Simulation summary

a-SiO2–La2O3–HfO2–TiO2 (44.8 mol% SiO2, 21.2 mol% La2O3, 20.6 mol% HfO2, 13.3 mol% TiO2) was studied in r2SCAN+rVV10 (remark: a learned potential made the glass), where its density equals 5.279 g/cm³, its Young's modulus equals 86.9 GPa, its mean coordination of the cations equals 5.70, its mean bond length equals 2.144 Å and its formation energy equals -3.45 eV/atom.

a-Ga8In7Se85 (at.%) was studied in r2SCAN+rVV10 (remark: a learned potential made the glass), where its density equals 4.552 g/cm³, its Young's modulus equals 17.8 GPa, its mean bond length equals 2.455 Å and its formation energy equals -0.153 eV/atom.

Within r²SCAN, a-PbO–Bi2O3–Ga2O3 (57.1 mol% PbO, 25 mol% Bi2O3, 17.9 mol% Ga2O3) (remark: a learned potential made the glass) is found to have a static dielectric constant of 21.2.

Within r²SCAN, a-SiO2–ZrO2–HfO2 (50 mol% SiO2, 30 mol% ZrO2, 20 mol% HfO2) (remark: a learned potential made the glass) is found to have a static dielectric constant of 9.54.

Within r2SCAN with HSE06's shift, a-SnO2–GeO2–ZnO–Al2O3 (59.4 mol% SnO2, 26 mol% GeO2, 10.4 mol% ZnO, 4.2 mol% Al2O3) (remark: a learned potential made the glass) is found to have a calculated Tauc gap of 2.71 eV and a refractive index at 633 nm of 1.966.

Within r2SCAN with HSE06's shift, a-SiO2–B2O3–Al2O3–MgO (84.6 mol% SiO2, 5.5 mol% B2O3, 4.4 mol% Al2O3, 5.5 mol% MgO) (remark: a learned potential made the glass) is found to have a calculated Tauc gap of 7.34 eV and a refractive index at 633 nm of 1.489.

a-Bi2O3–HfO2–TeO2 (24.2 mol% Bi2O3, 38.5 mol% HfO2, 37.3 mol% TeO2) was studied in r2SCAN+rVV10 (remark: a learned potential made the glass), where its density equals 7.823 g/cm³, its Young's modulus equals 60.8 GPa, its mean coordination of the cations equals 5.40, its mean bond length equals 2.172 Å and its formation energy equals -2.04 eV/atom.

amorphous Sb24Ga12As11.5Se52.5 was studied in r2SCAN+D3 (remark: a learned potential made the glass), where its formation energy equals -0.256 eV/atom.

Within r2SCAN+rVV10, a-Al2O3-La2O3 (molar ratio 86:14) (remark: a learned potential made the glass) is found to have a density of 3.750 g/cm³, a Young's modulus of 134 GPa, a mean coordination of the cations of 4.83, a mean bond length of 1.944 Å and a formation energy of -3.31 eV/atom.

a-La2O3–PbO–TeO2 (17 mol% La2O3, 16.4 mol% PbO, 66.7 mol% TeO2) was studied in r²SCAN (remark: a learned potential made the glass), where its static dielectric constant equals 17.4.

Within r2SCAN with HSE06's shift, a-HfO2–MgO (64 mol% HfO2, 36 mol% MgO) (remark: a learned potential made the glass) is found to have a calculated Tauc gap of 5.61 eV and a refractive index at 633 nm of 1.962.

Within r2SCAN+rVV10, a-SiO2–TiO2–GeO2–K2O (52.6 mol% SiO2, 23.2 mol% TiO2, 18.9 mol% GeO2, 5.3 mol% K2O) (remark: a learned potential made the glass) is found to have a density of 2.743 g/cm³, a Young's modulus of 55.1 GPa, a mean coordination of the cations of 4.59, a mean bond length of 1.933 Å and a formation energy of -2.77 eV/atom.